Calculated properties

PBE gives ordered In0.5Sc0.5N (P3m1) (at p = 6 GPa) a calculated E_gap of 1.5 eV.
MACE-MPA-0+D3(BJ) (machine-learned potential) gives ordered Al0.5Ga1.5O3 (Cm) an E_f of -2.4 eV atom⁻¹.
PBE predicts that SnAl (P-6m2) has a K0 of 48 GPa.
WC predicts that monoclinic Ag2CO3 (-1.6% strain applied along the [010] axis) has a calculated lowest direct bandgap of 1.213 eV.
PBEsol gives Ge3SiO8 (P2/m) (+0.8% biaxial strain in the (010) plane) a volume of 9 Å^3/atom.
PET-OMat-S+D3(BJ) (machine-learned potential) gives Ga2InScO6 (R3) (ordering with R3 symmetry, 25% of pairs unlike) a volume of 11 Å^3/atom.
r²SCAN gives CsCl-type AuLi (+3% (111) biaxial strain) (remark: doubtful) a length of lattice vector a of 3.130 Å, a longest Li bond length in the first coordination shell of 2.735 Å and an ε⊥ (normal to the (111) plane) of -1.148 %.
PBEsol gives ordered W0.5Mo0.5O3 (P4mm) (-2% (001) biaxial strain) an energy relative to the unstrained structure of 14.91 meV/atom and a mean in-plane stress σ∥ (positive = tensile) of -8.168 GPa.